compound  case  functional  remark  result
Si-Cl cleavage in Si(SiH3)3-Cl by F⁻ (halogen-etched Si cluster model, aqueous)  with 2 extra explicit water molecules and 1 M etchant, via an associative route  LC-ωPBE-D3(BJ)/SMD//B3LYP-D4  this method missed its lab check  Gibbs free energy of association of the separated reactants into the reactant complex at 25 °C 30.4 kJ mol⁻¹; free energy ΔG of the reaction intermediate referenced to infinitely separated reactants (adduct, 25 °C) -25.1 kJ mol⁻¹; product-complex free energy at 25 °C, referenced to the free reactants -39.2 kJ mol⁻¹
Ge(OH)2F-OSiH3 + H2O (aqueous Ge–O cleavage, SiGe oxide cluster model)  3 additional explicit water molecules, pure water, associative mechanism  ωB97M-V/C-PCM//B3LYP-D4  this method missed its lab check  Gibbs free energy of association of the separated reactants into the reactant complex at 25 °C 12.4 kJ mol⁻¹; ΔG of TS1 for Ge-O bond formation at 25 °C with respect to the separate reactants 17.3 kJ mol⁻¹; ΔG(INT1, adduct) at 25 °C relative to separated reactants -3.6 kJ mol⁻¹; Gibbs free energy change from the separated reactants to the second intermediate, an adduct, at 25 °C 18.6 kJ mol⁻¹; ΔG(separated reactants → adduct IM3) at 25 °C 15.8 kJ mol⁻¹; G(TS4) − G(separated reactants) for Ge-O cleavage at 25 °C 22.6 kJ mol⁻¹
aq. HO2⁻ oxidation of Si(SiH3)2(OH)-SiH3 (Si-Si bond, Si cluster model)  2 extra explicit H2O, [etchant] = 1 M, multistep oxidation pathway  ωB97M-V/SMD//B3LYP-D4  this method missed its lab check  Gibbs free energy of association of the separated reactants into the reactant complex at 25 °C -4.1 kJ mol⁻¹; ΔG of TS1 for Si-O bond formation at 25 °C with respect to the separate reactants 17.9 kJ mol⁻¹; free energy ΔG of the reaction intermediate referenced to infinitely separated reactants (adduct, 25 °C) 11.2 kJ mol⁻¹; relative Gibbs energy of TS2 at 25 °C (forming Si-O, breaking Si-Si and O-O, transferring H, separated reactants = 0) 17.2 kJ mol⁻¹; product-complex free energy at 25 °C, referenced to the free reactants -532.2 kJ mol⁻¹
water-induced Si–Si bond scission in the SiH2(OH)-SiF3 cluster model of silicon in aqueous solution  3 additional explicit water molecules, pure water, associative mechanism  DLPNO-CCSD(T)/CBS//B3LYP-D4 plus ωB97M-V/SMD solvation  this method missed its lab check  Gibbs free energy of association of the separated reactants into the reactant complex at 25 °C 18.1 kJ mol⁻¹; ΔG(INT1, adduct) at 25 °C relative to separated reactants 32.9 kJ mol⁻¹; Gibbs free energy change from the separated reactants to the second intermediate, an adduct, at 25 °C 65.0 kJ mol⁻¹; ΔG(INT3) vs. separated reactants (bond broken, new group on the center, 25 °C) 52.1 kJ mol⁻¹; product-complex free energy at 25 °C, referenced to the free reactants -93.5 kJ mol⁻¹
the aqueous cleavage of the Si-Si bond of SiH(GeH3)2-SiH3 (a cluster model of SiGe) by water  3 further explicit waters, in pure water, direct path with no adduct  r2SCAN-D4/SMD//B3LYP-D4  this method missed its lab check  Gibbs free energy of association of the separated reactants into the reactant complex at 25 °C 19.9 kJ mol⁻¹; Gibbs free energy of TS1 (Si–O formation, Si–Si cleavage and H transfer) relative to the separated reactants at 25 °C 144.0 kJ mol⁻¹; relative Gibbs energy ΔG of the intermediate (bond cleaved, incoming group bound to the central atom, 25 °C, separated reactants as zero) 123.4 kJ mol⁻¹; product-complex free energy at 25 °C, referenced to the free reactants -31.1 kJ mol⁻¹
Ge–Si bond cleavage in Ge(SiH3)3-SiH3 (a cluster model of SiGe) by F⁻ in aqueous solution  3 extra explicit H2O, [etchant] = 1 M, direct route, no adduct  r2SCAN-D4/SMD//B3LYP-D4  this method missed its lab check  Gibbs free energy of association of the separated reactants into the reactant complex at 25 °C 34.8 kJ mol⁻¹; free energy of activation for step 1 (Ge-Si bond rupture with Ge-F bond formation) relative to the separate reactants at 25 °C 185.3 kJ mol⁻¹; relative Gibbs energy ΔG of the intermediate (bond cleaved, incoming group bound to the central atom, 25 °C, separated reactants as zero) 180.8 kJ mol⁻¹; relative Gibbs energy of TS2 (Ge-O formation and H transfer, 25 °C, separated reactants = 0) 178.0 kJ mol⁻¹; product-complex free energy at 25 °C, referenced to the free reactants 74.4 kJ mol⁻¹
the aqueous cleavage of the Si-O bond of Si(OH)3-OSO2OH (a cluster model of SiO2 in sulfuric acid) by H3PO4  3 further explicit waters, etchant at 1 mol/L, associative path  ωB97M-V/SMD//B3LYP-D4  this method missed its lab check  Gibbs free energy of association of the separated reactants into the reactant complex at 25 °C -23.5 kJ mol⁻¹; ΔG of TS1 for Si-O bond formation at 25 °C with respect to the separate reactants 13.1 kJ mol⁻¹; free energy ΔG of the reaction intermediate referenced to infinitely separated reactants (adduct, 25 °C) 12.4 kJ mol⁻¹; product-complex free energy at 25 °C, referenced to the free reactants -29.5 kJ mol⁻¹
Si-N bond breaking by H3PO4 (aqueous, SiO_xN_y cluster model Si(NHSiH3)(OSiH3)(OH)-NHSiH3)  with 3 extra explicit water molecules and 1 M etchant, via an associative route  LC-ωPBE-D3(BJ)/SMD//B3LYP-D4  this method missed its lab check  Gibbs free energy of association of the separated reactants into the reactant complex at 25 °C 24.4 kJ mol⁻¹; ΔG of TS1 for Si-O bond formation at 25 °C with respect to the separate reactants 44.9 kJ mol⁻¹; free energy ΔG of the reaction intermediate referenced to infinitely separated reactants (adduct, 25 °C) 2.2 kJ mol⁻¹; relative free energy of TS2 at 25 °C (Si-N cleavage, separated reactants taken as zero) 22.1 kJ mol⁻¹; product-complex free energy at 25 °C, referenced to the free reactants -30.6 kJ mol⁻¹
aqueous cleavage of the Ga-O bond of [Ga(H2O)5-OH2]³⁺ by water  model with 3 extra explicit waters, water-for-water substitution in pure water  PBE0-D3(BJ)/SMD//B3LYP-D4  this method missed its lab check; continuum solvation is poor at so high a charge  Gibbs free energy of association of the separated reactants into the reactant complex at 25 °C -50.5 kJ mol⁻¹; relative Gibbs free energy of the Ga–O cleavage TS at 25 °C (separated reactants = 0) -4.9 kJ mol⁻¹; product-complex free energy at 25 °C, referenced to the free reactants -45.9 kJ mol⁻¹
aqueous cleavage of the Hf-O bond of Hf(OH)3-OY(OH)2(H2O) (a cluster model of doped or mixed HfO2) by acid hydrolysis with H3O⁺  3 extra explicit H2O, [etchant] = 1 M, hydrolysis pathway  LC-ωPBE-D3(BJ)/SMD//B3LYP-D4  this method missed its lab check; includes the metal's uptake of water; the metal may hold too few waters; forms with a further bridge, which can be much lower, were left out  Gibbs free energy of association of the separated reactants into the reactant complex at 25 °C -139.6 kJ mol⁻¹; Gibbs energy of the transition state relative to the separated reactants (Hf-O breaks and H transfer, 25 °C) -101.0 kJ/mol
Si-O bond-breaking reaction between the SiON model cluster Si(NH2)2(OH)-OSiH3 and water in aqueous solution  3 additional explicit water molecules, pure water, associative mechanism  DLPNO-CCSD(T)/CBS//B3LYP-D4 plus ωB97M-V/SMD solvation  this method missed its lab check  Gibbs free energy of association of the separated reactants into the reactant complex at 25 °C 16.1 kJ mol⁻¹; Gibbs activation energy ΔG‡ of TS1 measured from the separate reactants (2 H transfers with formation of the Si-O bond, 25 °C) 70.8 kJ mol⁻¹; ΔG(INT1, adduct) at 25 °C relative to separated reactants -8.6 kJ mol⁻¹; Gibbs energy ΔG of transition state 2 (transfer of hydrogen) relative to the infinitely separated reactants at 25 °C 18.2 kJ mol⁻¹; Gibbs free energy change from the separated reactants to the second intermediate, an adduct, at 25 °C 12.4 kJ mol⁻¹; Gibbs free energy of TS3 (Si–O bond formation with H transfer) relative to the separated reactants at 25 °C 60.3 kJ mol⁻¹
HBr-induced splitting of Ga(OH)2(H2O)-PH2 (GaP model cluster) at its Ga–P bond under aqueous conditions  via initial addition of the incoming ligand to the metal, 1 M etchant as a preformed complex, 3 added explicit waters  LC-ωPBE-D3(BJ)/SMD//B3LYP-D4  this method missed its lab check; includes the metal's uptake of water; the metal may hold too few waters  Gibbs free energy of association of the separated reactants into the reactant complex at 25 °C -24.7 kJ mol⁻¹; ΔG of TS1 for Ga-Br bond formation at 25 °C with respect to the separate reactants -6.2 kJ mol⁻¹; free-energy difference at 25 °C (first intermediate, with the bond intact and a non-water entering group attached to the metal, minus separated reactants) -49.6 kJ mol⁻¹; Gibbs free energy of TS2 (3 H transfers) relative to the separated reactants at 25 °C 11.5 kJ mol⁻¹; relative Gibbs energy ΔG of INT2 (bond uncleaved, incoming non-water group bound to the metal, 25 °C, separated reactants as zero) -30.7 kJ mol⁻¹; product-complex free energy at 25 °C, referenced to the free reactants -46.4 kJ mol⁻¹
H3O⁺-assisted cleavage of the Si-Si bond in the silicon model cluster SiH2(SiH3)-SiH3 by HF in water  with 3 extra waters treated explicitly, 1 mol L⁻¹ preassembled etchant, direct pathway involving no adduct  ωB97M-V/SMD//B3LYP-D4  this method missed its lab check  Gibbs free energy of association of the separated reactants into the reactant complex at 25 °C 33.7 kJ mol⁻¹; Gibbs energy of activation Δ‡G at 25 °C referenced to the separated reactants (Si–F bond making, Si–Si bond breaking, 3 hydrogen transfers) 137.2 kJ mol⁻¹; product-complex free energy at 25 °C, referenced to the free reactants -48.8 kJ mol⁻¹
bond-cleaving attack of HF, accompanied by HCl, on the Si–N bond of the Si3N4 cluster model Si(NH2)2(OH)-NHSiH3 in water  associative mechanism, 3 additional explicit waters, preformed etchant complex at 1 mol/L  r2SCAN-D4/SMD//B3LYP-D4  this method missed its lab check  Gibbs free energy of association of the separated reactants into the reactant complex at 25 °C -28.6 kJ mol⁻¹; ΔG of TS1 for Si-F bond formation at 25 °C with respect to the separate reactants -14.7 kJ mol⁻¹; ΔG(INT1, adduct) at 25 °C relative to separated reactants -104.7 kJ mol⁻¹; Gibbs free energy change from the separated reactants to the second intermediate, an adduct, at 25 °C -92.5 kJ mol⁻¹; ΔG(separated reactants → adduct IM3) at 25 °C -78.4 kJ mol⁻¹; Gibbs free energy change at 25 °C from the separated reactants to transition state 4 (in which 2 H transfers occur) -74.5 kJ mol⁻¹
the aqueous cleavage of the Si-O bond of SiF3-OB(OH)3⁻ (a cluster model of borosilicate glass) by OH⁻  3 further explicit waters, etchant at 1 mol/L, associative path  PBE0-D3(BJ)/SMD//B3LYP-D4  this method missed its lab check; continuum solvation is poor at so high a charge  Gibbs free energy of association of the separated reactants into the reactant complex at 25 °C 34.4 kJ mol⁻¹; Gibbs free energy of the first transition state (Si-O bond formation and H transfer) relative to the separated reactants at 25 °C 49.7 kJ mol⁻¹; ΔG(INT1, adduct) at 25 °C relative to separated reactants -34.7 kJ mol⁻¹; Gibbs free energy of TS2 (Si–O bond formation) relative to the separated reactants at 25 °C 15.7 kJ mol⁻¹; Gibbs free energy change from the separated reactants to the second intermediate, an adduct, at 25 °C 6.8 kJ mol⁻¹; ΔG(TS3, 2 H transfers) vs. separated reactants at 25 °C 26.1 kJ mol⁻¹
the aqueous cleavage of the Ge-Ge bond of Ge(GeH3)2(OH)-GeH3 (a cluster model of germanium) by HF2⁻  3 further explicit waters, etchant at 1 mol/L, direct path with no adduct  LC-ωPBE-D3(BJ)/SMD//B3LYP-D4  this method missed its lab check  Gibbs free energy of association of the separated reactants into the reactant complex at 25 °C 22.5 kJ mol⁻¹; Gibbs free energy change from the isolated reactants to the first transition state, where the germanium–fluorine bond forms and the germanium–germanium bond breaks, at 25 °C 139.9 kJ mol⁻¹; relative Gibbs energy ΔG of the intermediate (bond cleaved, incoming group bound to the central atom, 25 °C, separated reactants as zero) 134.6 kJ mol⁻¹; Gibbs free energy of TS2 (3 H transfers) relative to the separated reactants at 25 °C 147.3 kJ mol⁻¹; product-complex free energy at 25 °C, referenced to the free reactants 19.0 kJ mol⁻¹